Compound, Space group, Functional, E_form [eV atom⁻¹]
monoclinic Ca2N2S, C2/c, PBEsol, -1.2
monoclinic RbTlO, C2/m, r2SCAN, -1.1